DFT results

We ran r²SCAN on RuPd (space group No. 129) and found that its V/N is 14.2 Å³ per atom.
We ran r²SCAN on Sr$_2$Au$_4$In$_3$ (space group No. 64) and found that its V/N is 24.2 Å³ per atom.